Calculated properties

Formula, Space group, Theory, Largest atomic moment [μB], Magnetisation [T], Lead of parallel spins over the best other order [meV per magnetic atom]
RbCrH2O, #40, HSE, 2.13, 0.00, -74